## intermetallic TiIrCoAl (P4mm, #99), (110) slab, 10.6 Å film
HSE03 results
remark: doubtful: it includes the strain energy of another functional's geometry
surface energy σ: 1.71 J/m2

## ScBi2S4Cl (C2/m), (010) surface, 9.8 Å film
r2SCAN+D3(BJ)-ATM results
remark: doubtful: it includes the strain energy of another functional's geometry
surface energy σ: 0.76 J/m2

## Pb3SSeTe (C2/m, #12), (100) slab, 13.0 Å film
PBEsol results
surface energy σ: 0.35 J/m2

## intermetallic Ni3Al2 (Fdd2, #43), (100) slab, 6.3 Å film
EAM (force field) results
remark: doubtful: the cells may differ in a second way, such as a distortion that only some of them made, so their differences needn't come from the stated change
surface energy σ: 1.85 J/m2

## L12 Ir3U, (111) slab, 4.6 Å film
LDA+SOC results
surface energy σ: 2.52 J/m2

## RbNiInCl6 (rubidium nickel indium chloride) (P312, #149), (11-20) slab, 6.3 Å film
r2SCAN+rVV10 results
remark: doubtful: it includes the strain energy of another functional's geometry
surface energy σ: 0.27 J/m2

## intermetallic Pt4Cu (I4/m, #87), (100) slab, 9.1 Å film
MEAM (force field) results
surface energy σ: 2.33 J/m2

## Ga2Al3N5 (gallium aluminum nitride) (C2/m, #12), (100) slab, 9.8 Å film
HSEsol results
remark: doubtful: it includes the strain energy of another functional's geometry
surface energy σ: 2.03 J/m2

## HfFeGe (hafnium iron germanide) (I4/mmm, #139), (001) slab, 6.6 Å film
optB86b-vdW results
remark: doubtful: it includes the strain energy of another functional's geometry
surface energy σ: 1.90 J/m2

## intermetallic Dy2Pd2Cd (P4/mbm, #127), (100) slab, 3.8 Å film
PET-OMat-S (machine-learned potential) results
surface energy σ: 1.13 J/m2

## intermetallic Pd2Ga2Al (P-3m1, #164), (11-20) slab, 8.4 Å film
optPBE-vdW results
remark: doubtful: it includes the strain energy of another functional's geometry
surface energy σ: 1.11 J/m2

## intermetallic WRhPt (Imm2, #44), (110) slab, 8.9 Å film
TM results
remark: doubtful: it includes the strain energy of another functional's geometry
surface energy σ: 2.87 J/m2

## Ca2Mg3Y (P4/mmm), (110) surface, 5.4 Å film
HISS results
remark: doubtful: it includes the strain energy of another functional's geometry
surface energy σ: 0.70 J/m2

## BiGaO3 (bismuth gallium oxide) (P21/c, #14), (001) slab, 11.3 Å film
SevenNet-0 (machine-learned potential) results
surface energy σ: 0.34 J/m2

## Y4SiSe3 (I4/mmm, #139), (100) slab, 14.3 Å film
r2SCAN+SOC results
remark: doubtful: it includes the strain energy of another functional's geometry
surface energy σ: 0.67 J/m2

## intermetallic AgCu6 (Immm, #71), (010) slab, 7.0 Å film
PBEsol results
surface energy σ: 1.69 J/m2

## V5Ge (vanadium germanide) (Cmmm, #65), (100) slab, 4.1 Å film
r²SCAN results
surface energy σ: 2.41 J/m2

## CaZnIn (P-62m), (10-10) surface, 12.6 Å film
HSE06 results
remark: doubtful: it includes the strain energy of another functional's geometry
surface energy σ: 0.73 J/m2

## intermetallic Hf2Pt2GaBi (I-42d, #122), (110) slab, 6.7 Å film
PBEsol results
surface energy σ: 1.74 J/m2

## LaTi2Ga4 (I4/mmm), (100) surface, 13.7 Å film
r2SCAN+SOC results
remark: doubtful: it includes the strain energy of another functional's geometry
surface energy σ: 1.43 J/m2

## RhCaGeSi2 (I4mm, #107), (100) slab, 4.2 Å film
WC results
remark: doubtful: it includes the strain energy of another functional's geometry
surface energy σ: 1.19 J/m2

## intermetallic HfTi5Ga6 (Immm, #71), (001) slab, 6.0 Å film
HSE06 results
remark: doubtful: it includes the strain energy of another functional's geometry
surface energy σ: 1.78 J/m2

## intermetallic Rh2Co (P-3m1, #164), (10-10) slab, 6.8 Å film
r²SCAN results
surface energy σ: 2.40 J/m2

## Pt2Cu13 (P-1), (100) surface, 10.6 Å film
EAM (force field) results
surface energy σ: 1.86 J/m2

## L12 TiIr3 (Pm-3m), (311) surface, 5.8 Å film
vdW-DF-C09 results
remark: doubtful: it includes the strain energy of another functional's geometry
surface energy σ: 3.87 J/m2

## W7Mo5 (C2/m), (100) surface, 20.0 Å film
r²SCAN results
surface energy σ: 3.30 J/m2

## intermetallic Pt2Al3 (P-3m1, #164), (11-20) slab, 6.3 Å film
PBEsol results
surface energy σ: 1.58 J/m2

## Ti5In2Sb (I4/mmm), (100) surface, 10.4 Å film
PBEsol results
surface energy σ: 1.53 J/m2

## FeIr2Pt (I-4m2), (100) surface, 7.6 Å film
HSE06 results
remark: doubtful: it includes the strain energy of another functional's geometry
surface energy σ: 2.63 J/m2

## intermetallic Mg4ZnGa (P4/mmm, #123), (110) slab, 9.2 Å film
PBEsol results
surface energy σ: 0.76 J/m2

## Pb3Sn2SeTe4 (Imm2), (100) surface, 8.9 Å film
MACE-MPA-0 (machine-learned potential) results
surface energy σ: 0.18 J/m2

## intermetallic Mo2Ru5 (R-3m, #166), (0001) slab, 15.5 Å film
PBEsol results
surface energy σ: 2.12 J/m2